{"compound": "Th2(CN2)N2", "space_group": "P-3m1, No. 164", "method": "HSE06", "computed least direct gap [eV]": 3.11, "density [g/cm³]": 7.76, "energy above competing phases [meV/atom]": -175}
{"compound": "MgHgGe2P4", "space_group": "I-4, No. 82", "method": "r²SCAN+rVV10", "computed band gap [eV]": 1.39}
{"compound": "Na3PaO4", "space_group": "I4/mmm, No. 139", "method": "HSE06", "formation energy [eV/atom]": -2.61}
{"compound": "ZnScGaO4", "space_group": "R3m, No. 160", "method": "r2SCAN", "electronic permittivity": 4.04, "lowest optical vibration at Γ [cm⁻¹]": 105, "highest vibration at Γ, with the longitudinal shift [cm⁻¹]": 696, "mean frequency of the polar vibrations [cm⁻¹]": 280}
{"compound": "Ti3Co2Ga3", "space_group": "P-62m, No. 189", "method": "r2SCAN", "largest atomic moment [μB]": 0.90, "magnetisation [T]": 0.00, "size of the spin polarisation at Fermi level [%]": 0.00, "lead of parallel spins over the best other order [meV per magnetic atom]": -31}
{"compound": "RbLiZn3O4", "space_group": "Cm, No. 8", "system": "(40-3)-oriented surface", "method": "r2SCAN", "remark": "may be polar", "surface energy [J/m2]": 0.64}
{"compound": "YSbTe", "space_group": "Pnma", "method": "HSE06", "computed band gap [eV]": 0.49}
{"compound": "ZnCN2 (zinc cyanamide)", "space_group": "I-42d, No. 122", "method": "r2SCAN", "formation energy [eV/atom]": -0.15}